Q: What does HSE give for a calcium dopant on an indium site in In1 Sb1 (each chemical potential set to the energy per atom of the pure element) (remark: an unsure finite-size correction; not checked against measurements)?
A: The formation energy with Fermi level in mid gap is 0.18 eV, the most stable charge with Fermi level in mid gap is 0.00 e, the formation energy with Fermi level at valence band top (charge 0) is 0.18 eV and the formation energy with Fermi level at valence band top (charge -1) is 0.43 eV.

Q: What does r²SCAN with HSE06 band edges give for interstitial tantalum in monoclinic Al7 B1 N8 (Cm) (ordered compound, μi set to the pure elements) (remark: a lower state may be missing; the guest may have taken a host atom's site; an unsure finite-size correction; not checked against measurements)?
A: The formation energy with Fermi level in mid gap is 3.48 eV and the most stable charge with Fermi level in mid gap is 3 e.

Q: What does r²SCAN+rVV10 with HSE06 band edges give for a lithium dopant on a germanium site in triclinic Ge4 S3 Se1 (P-1) (ordered alloy, 2i site 3-fold coordinated by S, average bond length 2.44 Å, elemental reservoirs) (remark: not checked against measurements)?
A: The formation energy with Fermi level in mid gap is -2.00 eV and the most stable charge with Fermi level in mid gap is -1 e.

Q: What does HSE give for a scandium dopant on an aluminum site in tetragonal Al1 Ga1 Sb2 (P-4m2) (ordered compound, μi set to the pure elements) (remark: a hybrid suits this metal reservoir poorly; not checked against measurements)?
A: The formation energy with Fermi level in mid gap is -0.11 eV, the most stable charge with Fermi level in mid gap is 0.00 e and the formation energy with Fermi level at valence band top (charge 0) is -0.11 eV.

Q: What does HSE give for interstitial carbon in cubic Al1 As8 Ga7 (F-43m) (ordered compound, μi set to the pure elements) (remark: a lower state may be missing; not checked against measurements)?
A: The formation energy with Fermi level in mid gap is 4.87 eV, the most stable charge with Fermi level in mid gap is 0.00 e, the formation energy with Fermi level at valence band top (charge +1) is 4.58 eV, the formation energy with Fermi level at valence band top (charge 0) is 4.87 eV and the formation energy with Fermi level at valence band top (charge -1) is 5.87 eV.

Task: estimate the r²SCAN with HSE06 band edges result for Sb on Al's site in luzonite Ga3AlAs4 (P-43m) (an ordered alloy, with the pure elements as reservoirs) (remark: not checked against measurements).
Answer: formation energy with Fermi level in mid gap 2.90 eV and most stable charge with Fermi level in mid gap 1 e

Task: estimate the r²SCAN with HSE06 band edges result for a silicon dopant on a selenium site in cubic Mg1 Se4 Zn3 (P-43m) (ordered alloy, at the chemical-potential limit that minimizes the defect formation energy, μ_Si = 0 eV and μ_Se = -1.7 eV referenced to the elements) (remark: not checked against measurements).
Answer: formation energy with Fermi level in mid gap 2.81 eV

Task: estimate the rev-vdW-DF2 with HSE06 band edges result for I on P's site in zinc-blende AlP (F-43m) (with the pure elements as reservoirs) (remark: not converged with the cell's size; not checked against measurements).
Answer: formation energy with Fermi level in mid gap 1.89 eV and most stable charge with Fermi level in mid gap 2 e

Q: What does HSE give for a lithium dopant on a gallium site in cubic Al1 Ga3 P4 (P-43m) (ordered compound, μi set to the pure elements) (remark: not checked against measurements)?
A: The formation energy with Fermi level in mid gap is 1.32 eV, the most stable charge with Fermi level in mid gap is -2 e, the formation energy with Fermi level at valence band top (charge 0) is 2.65 eV, the formation energy with Fermi level at valence band top (charge -1) is 2.93 eV and the formation energy with Fermi level at valence band top (charge -2) is 3.61 eV.

Q: What does rev-vdW-DF2 with HSE06 band edges give for interstitial boron in tetragonal Mg1 Se2 Zn1 (P-4m2) (ordered compound, μi set to the pure elements) (remark: a lower state may be missing; not checked against measurements)?
A: The formation energy with Fermi level in mid gap is 3.37 eV and the most stable charge with Fermi level in mid gap is 1 e.

Task: estimate the HSE result for Rh on Ba's site in tetragonal BaTiO3 (P4mm) (with the pure elements as reservoirs) (remark: the perfect host is probably unstable at 0 K; a hybrid suits this metal reservoir poorly; not checked against measurements).
Answer: formation energy with Fermi level in mid gap 6.47 eV, most stable charge with Fermi level in mid gap 1 e, formation energy with Fermi level at valence band top (charge +3) 3.81 eV, formation energy with Fermi level at valence band top (charge +2) 4.10 eV, formation energy with Fermi level at valence band top (charge +1) 4.80 eV and formation energy with Fermi level at valence band top (charge 0) 6.66 eV

Q: What does rev-vdW-DF2 with HSE06 band edges give for a rhenium dopant on an arsenic site in monoclinic As2 Se3 (C2/m) (4i Wyckoff site, 6 Se neighbours, mean distance 2.68 Å, chemical potentials set to the elemental phases) (remark: not checked against measurements)?
A: The formation energy with Fermi level in mid gap is 0.84 eV and the most stable charge with Fermi level in mid gap is 1 e.

Task: estimate the r²SCAN with HSE06 band edges result for a cadmium dopant on a silicon site in orthorhombic C1 N4 Si2 (Aea2) (each chemical potential set to the energy per atom of the pure element) (remark: not converged with the cell's size; not checked against measurements).
Answer: formation energy with Fermi level in mid gap 5.15 eV and most stable charge with Fermi level in mid gap -2 e

Q: What does HSE give for a fluorine dopant on an arsenic site in cubic Al8 As7 Sb1 (F-43m) (ordered alloy, Wyckoff 24g, coordinated by 4 Al at an average 2.47 Å, chemical potentials set to the elemental phases (all Δμ = 0)) (remark: not checked against measurements)?
A: The formation energy with Fermi level in mid gap is -1.44 eV, the most stable charge with Fermi level in mid gap is 0.00 e, the formation energy with Fermi level at valence band top (charge +2) is -2.66 eV and the formation energy with Fermi level at valence band top (charge 0) is -1.44 eV.

Q: What does HSE give for a tellurium dopant on a selenium site in wurtzite CdSe (each chemical potential set to the energy per atom of the pure element) (remark: not checked against measurements)?
A: The formation energy with Fermi level in mid gap is 0.53 eV, the most stable charge with Fermi level in mid gap is 0.00 e and the formation energy with Fermi level at valence band top (charge 0) is 0.53 eV.

Task: estimate the rev-vdW-DF2 with HSE06 band edges result for Nb on Zn's site in zinc-blende ZnS (F-43m) (with the pure elements as reservoirs) (remark: not checked against measurements).
Answer: formation energy with Fermi level in mid gap 1.83 eV and most stable charge with Fermi level in mid gap 1 e

Q: What does r²SCAN+rVV10 with HSE06 band edges give for interstitial boron in rhombohedral Bi3 Sb1 Te6 (R-3m) (ordered compound, μi set to the pure elements) (remark: a lower state may be missing; not checked against measurements)?
A: The formation energy with Fermi level in mid gap is 2.14 eV and the most stable charge with Fermi level in mid gap is 1 e.

Q: What does r²SCAN with HSE06 band edges give for interstitial chromium in cubic Al3 In1 P4 (P-43m) (ordered compound, μi set to the pure elements) (remark: a lower state may be missing; not checked against measurements)?
A: The formation energy with Fermi level in mid gap is 1.38 eV and the most stable charge with Fermi level in mid gap is 1 e.

Task: estimate the HSE result for Ge on In's site in InAl3As4 (P-43m) (an ordered alloy, with the pure elements as reservoirs) (remark: a lower state may be missing; not checked against measurements).
Answer: formation energy with Fermi level in mid gap 0.84 eV, most stable charge with Fermi level in mid gap 1 e, formation energy with Fermi level at valence band top (charge +1) -0.24 eV and formation energy with Fermi level at valence band top (charge -1) 3.66 eV

Task: estimate the rev-vdW-DF2 with HSE06 band edges result for a zinc dopant on a magnesium site in MgAl2O4 spinel (each chemical potential set to the energy per atom of the pure element) (remark: not checked against measurements).
Answer: formation energy with Fermi level in mid gap 2.50 eV and most stable charge with Fermi level in mid gap 0.00 e

Task: estimate the rev-vdW-DF2 with HSE06 band edges result for a cadmium dopant on a scandium site in cubic Sc2O3 (Ia-3) (8a site, 6-fold coordinated by O, average neighbour distance 2.12 Å, with elemental reservoirs) (remark: a lower state may be missing; not checked against measurements).
Answer: formation energy with Fermi level in mid gap 6.56 eV and most stable charge with Fermi level in mid gap -1 e

Q: What does rev-vdW-DF2 with HSE06 band edges give for Ba on Sn's site in Zn2SnO4 (P4122) (with the pure elements as reservoirs) (remark: not converged with the cell's size; not checked against measurements)?
A: The formation energy with Fermi level in mid gap is 3.26 eV and the most stable charge with Fermi level in mid gap is -1 e.

Q: What does rev-vdW-DF2 with HSE06 band edges give for a silver dopant on a tantalum site in LiNbO3-type LiTaO3 (each chemical potential set to the energy per atom of the pure element) (remark: not checked against measurements)?
A: The formation energy with Fermi level in mid gap is 11.64 eV and the most stable charge with Fermi level in mid gap is -2 e.

Task: estimate the rev-vdW-DF2 with HSE06 band edges result for a gold dopant on a titanium site in rhombohedral O6 Pb2 Ti1 Zr1 (R3m) (each chemical potential set to the energy per atom of the pure element) (remark: not checked against measurements).
Answer: formation energy with Fermi level in mid gap 9.39 eV and most stable charge with Fermi level in mid gap -3 e

Task: estimate the r²SCAN with HSE06 band edges result for a lithium dopant on a hafnium site in Hf1 O4 Zr1 (P21) (ordered compound, μi set to the pure elements) (remark: not checked against measurements).
Answer: formation energy with Fermi level in mid gap 6.73 eV and most stable charge with Fermi level in mid gap -3 e

Q: What does r²SCAN+rVV10 with HSE06 band edges give for a palladium dopant on an aluminum site in Al1 Sb1 (each chemical potential set to the energy per atom of the pure element) (remark: not checked against measurements)?
A: The formation energy with Fermi level in mid gap is 1.67 eV and the most stable charge with Fermi level in mid gap is -1 e.

Task: estimate the HSE result for a niobium dopant on a scandium site in monoclinic Al7 N8 Sc1 (Cm) (ordered compound, μi set to the pure elements) (remark: a hybrid suits this metal reservoir poorly; not checked against measurements).
Answer: formation energy with Fermi level in mid gap 2.33 eV, most stable charge with Fermi level in mid gap 2 e, formation energy with Fermi level at valence band top (charge +2) -3.01 eV, formation energy with Fermi level at valence band top (charge +1) 0.03 eV, formation energy with Fermi level at valence band top (charge 0) 3.83 eV and formation energy with Fermi level at valence band top (charge -1) 8.96 eV

Task: estimate the HSE result for Ba on Al's site in CuAu-ordered GaAlAs2 (P-4m2) (an ordered alloy, with the pure elements as reservoirs) (remark: not checked against measurements).
Answer: formation energy with Fermi level in mid gap 2.06 eV, most stable charge with Fermi level in mid gap -1 e, formation energy with Fermi level at valence band top (charge +1) 1.96 eV, formation energy with Fermi level at valence band top (charge 0) 2.23 eV and formation energy with Fermi level at valence band top (charge -1) 2.98 eV

Q: What does r²SCAN with HSE06 band edges give for a vanadium dopant on a titanium site in tetragonal PbTiO3 (P4mm) (each chemical potential set to the energy per atom of the pure element) (remark: not checked against measurements)?
A: The formation energy with Fermi level in mid gap is 2.06 eV and the most stable charge with Fermi level in mid gap is 0.00 e.

Q: What does r²SCAN+rVV10 with HSE06 band edges give for interstitial silver in stibnite (Sb2S3) (each chemical potential set to the energy per atom of the pure element) (remark: a lower state may be missing; not checked against measurements)?
A: The formation energy with Fermi level in mid gap is 0.57 eV and the most stable charge with Fermi level in mid gap is 1 e.

Task: estimate the r²SCAN+rVV10 with HSE06 band edges result for a palladium dopant on a germanium site in alpha-GeSe (each chemical potential set to the energy per atom of the pure element) (remark: not checked against measurements).
Answer: formation energy with Fermi level in mid gap 0.58 eV and most stable charge with Fermi level in mid gap -1 e

Q: What does HSE give for a phosphorus dopant on an antimony site in tetragonal Al2 As1 Sb1 (P-4m2) (ordered compound, μi set to the pure elements) (remark: not checked against measurements)?
A: The formation energy with Fermi level in mid gap is -0.87 eV, the most stable charge with Fermi level in mid gap is 0.00 e and the formation energy with Fermi level at valence band top (charge 0) is -0.87 eV.